Calculated properties

Q: What does SevenNet-0+D3(BJ) (machine-learned potential) give for YAlO3 in R-3c (+1.5% biaxial strain in the (0001) plane)?
A: The elastic strain energy is 6.318 meV atom⁻¹ and the ⟨σ_∥⟩ (tension positive) is 6.554 GPa.

Q: What does DFT (r2SCAN) give for a sheet of SnSb2Te4 (+1.2% biaxial strain in its plane)?
A: The electron affinity (EA) is 4.42 eV.

Q: What does MACE-MPA-0 (machine-learned potential) give for rhombohedral HfZrPb2O6 in R3m, #160?
A: The stiffness matrix element C44 is 46.85 GPa, the Poisson's ratio (Voigt–Reuss–Hill average) is 0.303, the isotropic aggregate V_P is 4.841 km s⁻¹, the shear sound speed (polycrystalline) is 2.575 km s⁻¹ and the θ_D from the mean sound velocity is 347.4 K.

Q: What does SevenNet-0 (machine-learned potential) give for tetragonal InLiF2 in P4/mmm, #123?
A: The G_Hill is 3.79 GPa, the modulus of elasticity (Hill average) is 10.93 GPa, the stiffness matrix element C11 is 36.67 GPa, the stiffness matrix element C12 is 34.38 GPa, the stiffness matrix element C13 is 23.01 GPa and the stiffness matrix element C33 is 52.79 GPa.

Q: What does DFT (LDA) give for monoclinic MoW3 in P2/m, #10 (-1.5% uniaxial strain along [100])?
A: The volume is 15.3 A^3/atom.

Task: estimate the DFT (PBEsol) result for rhombohedral Mn2Te3 in R-3c, #167 (+1.6% biaxial strain in the (0001) plane, other dimensions held).
Answer: magnetization M 0.00 μB/atom

Task: estimate the DFT (PBEsol) result for tetragonal Co6TiMgC2 in P4/mmm, #123.
Answer: G_Hill 113.5 GPa, modulus of elasticity (Hill average) 294.1 GPa, stiffness matrix element C11 459.1 GPa, stiffness matrix element C12 131.4 GPa, stiffness matrix element C13 138.9 GPa and stiffness matrix element C33 427.4 GPa

Q: What does DFT (PBE) give for Ba2ZrTiO6 in Fm-3m (at 20 GPa)?
A: The orientationally averaged electronic relative permittivity ε_r,∞ is 5.577, the zero-frequency electronic refractive index (directional average) is 2.362 and the birefringence Δn (n_e − n_o) is 0.000.

Q: What does DFT (PBEsol) give for BeHfSi in P63/mmc?
A: The lattice parameter along the a axis is 3.686 Å, the unit cell dimension c is 7.047 Å, the ρ is 8.635 g/cm3 and the mean nearest-neighbour (NN) spacing is 2.340 Å.

Q: What does DFT (PBE) give for an ultrathin sheet of tin(II) oxide (SnO) (+0.5% biaxial strain in its plane) (remark: doubtful: the differences between the cells may be largely numerical noise or rounding)?
A: The lowest optical-branch frequency at the BZ center (negative for an imaginary mode) is 87.37 cm^-1.

Q: What does DFT (LDA) give for trigonal WSi3C4 in P3m1, #156 (remark: doubtful: the average over energy may be far from the value at the Fermi level itself, and can even change the other way)?
A: The density of states within about 0.4 eV of the Fermi energy is 0.195 states/eV per atom.

Q: What does HSE06@PBE give for orthorhombic SnSi2Ge3 in Imm2, #44?
A: The computed smallest direct gap is 1.164 eV.

Task: estimate the DFT (PBEsol) result for cubic YCs3Br6 in Fm-3m, #225.
Answer: volume 44.9 A^3/atom

Q: What does PET-OMat-S (machine-learned potential) give for tetragonal Pb2CGe in P-4m2, #115?
A: The bulk modulus is 54 GPa.

Task: estimate the PBE+SOC result for PtPdGeSi in Pmc21 (+1.6% uniaxial strain along [001]).
Answer: density of states within about 0.2 eV of the Fermi energy 0.253 states/eV per atom

Q: What does rev-vdW-DF2 give for MoTeO6 in Pmn21 (+2% biaxial strain in the (010) plane)?
A: The longest Te bond length in the first coordination shell is 2.026 Å and the ε_zz (z normal to the (010) plane) is -2.183 %.